First-principles data

gaseous AlMe3(NHMe2), name: (dimethylamine)trimethylaluminium
functional: ωB97X-D3(BJ)
centre-to-ligand Al–C distance: 1.982 Å
Al–N interatomic distance: 2.068 Å
minimum C-Al-C angle: 115 degrees
largest ∠C–Al–C: 117 degrees
minimum C-Al-N angle: 100 degrees
largest ∠C–Al–N: 103 degrees

gaseous AlMe(vinyl)⁻, singlet, anion of: methyl(vinyl)aluminium
functional: ωB97X-D3(BJ)
centre-to-ligand Al–C distance: 2.051 Å
C–Al–C valence angle: 96 degrees

gaseous AlMeCl2(AsH3)
functional: PBE0-D3(BJ)
Al-C bond length (central atom to ligand): 1.938 Å
Al-Cl bond length (central atom to ligand): 2.125 Å
Al-As bond length (central atom to ligand): 2.631 Å
intrinsic atomic orbital charge on the central Al: 0.91 e
Bader charge of the central Al atom: 2.35 e

pre-reactive complex for gas-phase ligand exchange between Al(CH3)2Cl and AlH3 to form AlH(CH3)Cl and AlH2(CH3), singlet
functional: ωB97X-D3(BJ)
aluminum–carbon distance for the bond that the reaction cleaves: 1.94 Å
MBO of the Al–C bond that breaks in the reaction: 1.12
aluminum–hydrogen distance for the bond that the reaction cleaves: 1.70 Å
MBO of the Al–H bond that breaks in the reaction: 0.49
Al-H bond distance (bond that forms during the reaction): 1.74 Å
Al-H MBO (bond formed on reaction): 0.44

gas-phase reaction Al(CH3CH(CH3)O)(CH3)2 + cyclo[OSiH2OSiH2OSiH2OSiH2] → Al(OSiH2OSiH2OSiH2OSiH2CH3)(CH3CH(CH3)O)(CH3), second reactant: a molecular model of a siloxane ring of four Si; surface modeled: silica
functional: ωB97X-D3(BJ)
remark: the new group bends back onto the metal, which a surface may not allow
Al···C distance for the cleaved bond in the product: 4.18 Å
Al-C Mayer BO (cleaved bond, product): 0.00
Al–O internuclear separation for the product's new bond: 1.73 Å
MBO of the newly formed Al–O bond in the product: 1.03
Si–C internuclear separation for the product's new bond: 1.85 Å
MBO of the newly formed Si–C bond in the product: 1.16

gaseous AlMe2(acac)⁻, doublet, anion of: (acetylacetonato)dimethylaluminium
functional: ωB97X-D3(BJ)
centre-to-ligand Al–C distance: 1.994 Å
centre-to-ligand Al–O distance: 1.797 Å
C–Al–C valence angle: 113 degrees
C-Al-O bond angle: 110 degrees
O–Al–O valence angle: 102 degrees

gaseous AlMe(OtBu), name: (tert-butoxo)(methyl)aluminium
functional: ωB97X-D3(BJ)
centre-to-ligand Al–C distance: 1.966 Å
Al–O interatomic distance: 1.699 Å
C-Al-O bond angle: 114 degrees

reactant complex of the gas-phase ligand exchange Ir(EtCp)(chd) + Al(CH3)3 → Ir(CH3)(chd) + Al(EtCp)(CH3)2, singlet; chd: 1,3-cyclohexadiene
functional: ωB97X-D3(BJ)
Al-C bond distance (bond that forms during the reaction): 2.99 Å
Al-C MBO (bond formed on reaction): 0.12